First-principles data

According to LDA, trigonal Ni2In3 [P-3m1] has a density of states within about 0.2 eV of the Fermi level of 0.337 states/eV per atom.
At the PBEsol level, the (010) surface of Nb2Se3 [P21/m] (6.9 Å film) shows a density of states within about 0.2 eV of the Fermi level of 0.456 states/eV per atom.
According to PBEsol, tetragonal AuNiSn(001) [I4/mmm] (18.8 Å film) has a density of states within about 0.2 eV of the Fermi level of 0.690 states/eV per atom.
At the r2SCAN level, tetragonal TiTa2N3(001) [I4/mmm] (13.0 Å film) shows a density of states within about 0.2 eV of the Fermi level of 0.418 states/eV per atom.
According to optB88-vdW, the (110) surface of LiRuGa2 [Fm-3m] (4.3 Å film) has a density of states within about 0.2 eV of the Fermi level of 0.570 states/eV per atom.
According to r2SCAN+SOC, orthorhombic Ta2CN [Imm2] has a density of states within about 0.2 eV of the Fermi level of 0.501 states/eV per atom.
At the r2SCAN level, γ-TiCu(100) [P4/nmm] (4.7 Å film) shows a density of states within about 0.2 eV of the Fermi level of 1.067 states/eV per atom.
According to LDA, the (11-20) surface of HfNbC2 [P-6m2] (9.6 Å film) has a density of states within about 0.2 eV of the Fermi level of 0.617 states/eV per atom.
At the PBE level, a (100) thin film of SnBi (about 9 Å thick) (remark: doubtful) shows a density of states within about 0.2 eV of the Fermi level of 0.509 states/eV per atom.
At the PBEsol level, the (11-20) surface of CoPdNi [P3m1] (7.8 Å film) shows a density of states within about 0.2 eV of the Fermi level of 1.198 states/eV per atom, a spin polarisation near the Fermi level of -72.30 % and a largest spin moment on one atom of 1.999 μB.
At the r2SCAN level, orthorhombic PtNiSi2(010) [Pmc2_1] (17.3 Å film) shows a density of states within about 0.2 eV of the Fermi level of 0.411 states/eV per atom.
At the PBEsol level, rock salt InN(001) (18.6 Å film) (remark: doubtful) shows a density of states within about 0.2 eV of the Fermi level of 0.053 states/eV per atom.
At the AM05 level, Ag(111) (7.2 Å film) (remark: doubtful) shows a density of states within about 0.2 eV of the Fermi level of 0.330 states/eV per atom.
According to PBEsol, trigonal Hf2TiC3(10-10) [P-3m1] (11.1 Å film) has a density of states within about 0.2 eV of the Fermi level of 0.458 states/eV per atom.
According to PBE, cubic V2WTi(110) [Fm-3m] (4.3 Å film) has a density of states within about 0.2 eV of the Fermi level of 1.675 states/eV per atom.
At the PBE level, the (010) surface of Mg3NiC4 [Immm] (10.8 Å film) shows a density of states within about 0.2 eV of the Fermi level of 0.291 states/eV per atom.
At the r2SCAN level, tetragonal Ag2NiSn(100) [P4/nmm] (4.2 Å film) shows a density of states within about 0.2 eV of the Fermi level of 0.553 states/eV per atom.
At the PBEsol+D3(BJ) level, monoclinic AgCu4Al5(010) [Cm] (8.2 Å film) shows a density of states within about 0.2 eV of the Fermi level of 0.335 states/eV per atom.
According to PBEsol, a (11-20) thin film of CoPd (about 8 Å thick, with Cu for the outermost Pd) has a density of states within about 0.2 eV of the Fermi level of 1.071 states/eV per atom, a spin polarisation near the Fermi level of -80.13 % and a largest spin moment on one atom of 1.875 μB.
According to LDA, orthorhombic WSiGe(010) [Pmmn] (8.1 Å film) has a density of states within about 0.2 eV of the Fermi level of 0.718 states/eV per atom.
At the r2SCAN level, orthorhombic Nb2AsP(010) [Imm2] (6.9 Å film) shows a density of states within about 0.2 eV of the Fermi level of 0.518 states/eV per atom.
At the optB88-vdW level, a freestanding sheet of monoclinic W2ReS6 [Cm] (2 layers) shows a density of states within about 0.2 eV of the Fermi level of 0.558 states/eV per atom.
According to PBEsol, monoclinic CoAgAs4(010) [P2_1/c] (9.0 Å film) has a density of states within about 0.2 eV of the Fermi level of 0.467 states/eV per atom.
At the PBE level, hexagonal MnCo [P-6m2] shows a density of states within about 0.2 eV of the Fermi level of 1.286 states/eV per atom and a mean Fermi velocity of 3.195 10⁵ m/s.
As measured, MnCo2Si (Fm-3m) has an ordered moment of 3.6 μB (L21, for Mn). At the PBEsol level, full-Heusler MnCo2Si shows a density of states within about 0.2 eV of the Fermi level of 0.300 states/eV per atom, a mean Fermi velocity of 5.189 10⁵ m/s, a spin polarisation near the Fermi level of 97.04 % and a largest spin moment on one atom of 2.932 μB.
At the PBEsol level, hexagonal Fe3Sn(0001) [P6_3/mmc] (4.3 Å film) shows a density of states within about 0.2 eV of the Fermi level of 1.132 states/eV per atom, a spin polarisation near the Fermi level of -61.26 % and a largest spin moment on one atom of 2.508 μB.
At the PBEsol level, a (11-20) thin film of AgAl3 (about 10 Å thick, with Hg for the outermost Ag) shows a density of states within about 0.2 eV of the Fermi level of 0.440 states/eV per atom.
According to r2SCAN, trigonal PdTe2(11-20) [P-3m1] (8.1 Å film) (remark: doubtful) has a density of states within about 0.2 eV of the Fermi level of 0.518 states/eV per atom.
According to PBEsol, the (010) surface of HfTa2C3 [Immm] (9.0 Å film) has a density of states within about 0.2 eV of the Fermi level of 0.201 states/eV per atom.
According to rev-vdW-DF2, orthorhombic TaNbN2(010) [Pmc2_1] (17.2 Å film) has a density of states within about 0.2 eV of the Fermi level of 0.362 states/eV per atom.
At the PBEsol level, tetragonal NiCuAl2(110) [P4/mmm] (4.1 Å film) shows a density of states within about 0.2 eV of the Fermi level of 0.360 states/eV per atom.
According to PBE, orthorhombic TaWGe2Si2(010) [Amm2] (4.6 Å film) has a density of states within about 0.2 eV of the Fermi level of 0.848 states/eV per atom.